{"compound": "β-Si3N4(0001) slab capped with 6.0 NH2/nm² and 6.0 NH/nm²", "system": "etch step (*N)2(*NH)Si(OH) + H2O(g) + H2O(g) → (*N)(*NH)Si(OH)2 + *NH + H2O(g) (H2O breaking the Si-N back bond (to *N), with a second H2O as the proton's relay), 1.50 nm² cell", "method": "r2SCAN+rVV10", "remark": "not checked against measurements", "coadsorption energy E_coads of both reactant molecules (negative = bound) [eV]": -1.11, "reaction energy from separated reactants to separated products [eV]": 0.88, "ΔE on going from isolated reactants to isolated products at the preferred site among those tested [eV]": 0.03, "E(adsorbed products) − E(separated reactants) [eV]": 0.53}
{"compound": "α-cristobalite SiO2(101) with 4.9 Cl per nm²", "system": "etch step (*O)3SiCl + HF(g) + H2O(g) → (*O)2SiClF + *OH + H2O(g) (HF breaking the Si-O back bond, with H2O as the proton's relay), 1.63 nm² cell", "method": "RPBE//r2SCAN+rVV10", "remark": "not checked against measurements", "coadsorption energy E_coads of both reactant molecules (negative = bound) [eV]": -0.10, "reaction energy from separated reactants to separated products [eV]": 1.18, "ΔE on going from isolated reactants to isolated products at the preferred site among those tested [eV]": 0.08}
{"compound": "fluorinated cubic bixbyite Y2O3(111) with F density 9.3 nm⁻²", "system": "etch step *YF2 + *O + HF(g) + H2O(g) → *YF2-F + *O-H + H2O(g) (HF splitting its H-F bond over YF2 and O, with H2O as the proton's relay), at a site with one Y that starts bonded to O at 2.20, O at 2.22, O at 2.28, O at 2.33, F at 2.29 and F at 2.38 Å, 1.94 nm² cell", "method": "r2SCAN+rVV10", "remark": "not checked against measurements; the surface has many forms, and lower ones may exist", "coadsorption energy E_coads of both reactant molecules (negative = bound) [eV]": -1.37, "reaction energy from separated reactants to separated products [eV]": -1.62, "E(adsorbed products) − E(separated reactants) [eV]": -2.23, "desorption energy of the gas-phase product [eV]": 0.61}
{"compound": "GaN(10-10) with all top-layer Ga and N atoms singly terminated by NH2 and H, respectively", "system": "etch step *Ga + *NH2 + HF(g) + H2O(g) → *Ga-F + H2O(g) + NH3(g) (HF turning NH2 into NH3, with H2O as the proton's relay), 0.99 nm² cell", "method": "r2SCAN+rVV10", "remark": "not checked against measurements", "coadsorption energy E_coads of both reactant molecules (negative = bound) [eV]": -1.56, "reaction energy from separated reactants to separated products [eV]": -0.78, "ΔE on going from isolated reactants to isolated products at the preferred site among those tested [eV]": -0.94, "E(adsorbed products) − E(separated reactants) [eV]": -1.44}
{"compound": "(100) germanium with a 2×1 dimer reconstruction and every dimer atom singly H-terminated", "system": "etch step (*Ge)2(*GeH)GeF + HF(g) + H2O(g) → (*Ge)2GeF2 + *GeH2 + H2O(g) (HF breaking the Ge-Ge dimer bond, with H2O as the proton's relay), 1.28 nm² cell", "method": "rev-vdW-DF2//r2SCAN+rVV10", "remark": "not checked against measurements", "coadsorption energy E_coads of both reactant molecules (negative = bound) [eV]": -1.01}
{"compound": "fluorinated monoclinic HfO2(-111), with 18.3 F per nm²", "system": "etch step *HfF4 + *O + HF(g) + HF(g) → *HfF4-F + *O-H + HF(g) (HF splitting its H-F bond over HfF4 and O, with a second HF as the proton's relay), at a site where one Hf atom starts bonded to O at 1.96, O at 1.98, O at 2.22, F at 2.01, F at 2.05, F at 2.14, F at 2.34 Å, 1.31 nm² cell", "method": "HSE06-D3(BJ)//r2SCAN+rVV10", "remark": "not checked against measurements; the surface is metastable, as it has a lower form", "coadsorption energy of the two molecules before reaction (negative = bound) [eV]": -1.15, "reaction energy from the separated reactants to the separated products [eV]": 0.65}